crystal & symmetry & case & theory & result & experiment \\
\hline
4H-gallium(II) selenide & - & atomically thin sheet, 3 layers & DFT (LDA) & electron affinity (EA) 4.5 eV & GaSe (phase not stated): electron affinity 3.35 eV \\
LaGa2 & - & thin (10-11)-oriented layer, about 9 Å thick, with Ag for the outermost Ga & DFT-PBEsol & density of states within about 0.2 eV of the Fermi energy 0.892 states/eV per atom & - \\
paraguanajuatite (bismuth(III) selenide) & - & - & DFT-PBE & calculated direct band gap 0.157 eV & band gap 0.27 eV (tetradymite, 298 K) \\
ordered Ga0.5Al0.5N & P4/mmm, tetragonal & (110) facet, 8.3 Å film & DFT-PBEsol & specific surface energy 1.2 J m⁻² & - \\